With DFT (r2SCAN), we obtain for Na substituting for Rb in RbCN5O2 (space group P1) (1 in 4) a substitution energy of 0.72 eV. With hybrid DFT (HSE06), we obtain for Cu on the Hg site (site 4 of 4) in Hg4Zn3Te7 (space group Cm) (1 in 12) a substitution energy of 0.44 eV. Calculations on Y substituting for La in SrLaAgSe3 (space group C2/m) (1 in 6) with SG4 (remark: doubtful: it includes the strain energy of another functional's geometry) yield a substitution energy of 0.11 eV. Calculations on Cu on the Ti site in C15 TiCo2 (space group Fd-3m) (1 in 8) with r2SCAN+SOC yield a substitution energy of 1.35 eV. Calculations on Sb substituting for Se (8-fold site) in ZrSe2 (space group P4/nmm) (1 in 16) with DFT (r2SCAN) yield a substitution energy of 2.26 eV. Calculations on Na on the K site in CsKZnSn (space group Amm2) (1 in 8) with DFT (r2SCAN) yield a substitution energy of 0.30 eV. Calculations on Sb on the Ge site (site 2 of 3) in SnGe3Si10 (space group R3m) (1 in 9) with optB88-vdW (remark: doubtful: it includes the strain energy of another functional's geometry) yield a substitution energy of 1.25 eV. Calculations on Ta on the Ti site in Ti2FePt (space group P4/mmm) (1 in 16) with DFT (r2SCAN) yield a substitution energy of 0.66 eV. With DFT (r2SCAN), we obtain for Pt on the Rh site (next to 1 Au and 6 La) in La6Rh2CoAu (space group R3) (1 in 8) a substitution energy of -0.82 eV. Calculations on La on the Y site (next to 2 As and 4 Se) in Y4AsSe3 (space group I4/mmm) (1 in 16) with DFT (r2SCAN) yield a substitution energy of -0.16 eV. Calculations on Nb on the Ta site (site 2 of 3) in Ta6Mo (space group I4/mmm) (1 in 30) with DFT (PBEsol) yield a substitution energy of -0.03 eV. Calculations on Ge on the Sb site in InAlPSb (space group Pmc21) (1 in 8) with DFT (LDA) (remark: doubtful: it includes the strain energy of another functional's geometry) yield a substitution energy of 0.37 eV. Calculations on Y on the Ba site in BaMg2AuAg (space group I4mm) (1 in 5) with rev-vdW-DF2 (remark: doubtful: it includes the strain energy of another functional's geometry) yield a substitution energy of 0.46 eV. With DFT (LDA), we obtain for Li on the Ti site in tetragonal PbTiO3 (space group P4mm) (1 in 6) (remark: doubtful: it includes the strain energy of another functional's geometry) a substitution energy of 8.42 eV. With DFT (PBEsol), we obtain for Pd on the Cu site in Y2ScNiCu2Al3 (space group Amm2) (1 in 8) a substitution energy of -1.24 eV. Calculations on Zn on the Bi site in monoclinic Ba2BiSbO6 (1 in 4) with hybrid DFT (HSE06) (remark: doubtful: it includes the strain energy of another functional's geometry) yield a substitution energy of 0.42 eV. With hybrid DFT (HSE06), we obtain for Br substituting for Se (site 3 of 3) in Cd2Hg3Se3Te2 (space group Cm) (1 in 9) (remark: doubtful) a substitution energy of -0.14 eV. Calculations on Cu on the Co site in Mn7Co (space group Fm-3m) (1 in 4) with PET-OMat-S (machine-learned potential) yield a substitution energy of 0.92 eV. With PET-OMAD-S (machine-learned potential), we obtain for Au on the Pd site (site 3 of 3) in La2Pd4GaAs3 (space group C222) (1 in 12) a substitution energy of 0.78 eV. With DFT (r2SCAN), we obtain for S on the O site in BaBi2O6 (space group P-31m) (1 in 18) a substitution energy of 1.80 eV. Calculations on Ir on the P site in Ag3PS4 (space group Pmn21) (1 in 4) with OFR2 (remark: doubtful: it includes the strain energy of another functional's geometry) yield a substitution energy of 1.69 eV. Calculations on Si on the P site (site 2 of 2) in Cd2Sn2P3Sb (space group C2) (1 in 12) with BEEF-vdW yield a substitution energy of 1.27 eV. With DFT (r2SCAN), we obtain for Al on the Ni site in ZrNiSi2 (space group Cmcm) (1 in 8) a substitution energy of 3.36 eV. Calculations on C on the O site in Zr4O (space group Pm-3m) (1 in 7) with DFT (r2SCAN) yield a substitution energy of 3.99 eV.